Simulation summary

According to r2SCAN meta-GGA, a (10-10)-oriented surface of Au2CuSc3Zn3 (space group No. 189) (18.2-Å-thick slab) has a surface energy of 1.61 J/m².